Simulation summary

When a freestanding sheet of ordered HfS1.5Se0.5 in Cm, no. 8 (1 monolayer) is calculated with r2SCAN+D3(BJ), the cleavage energy E_cl is 0.32 J m⁻².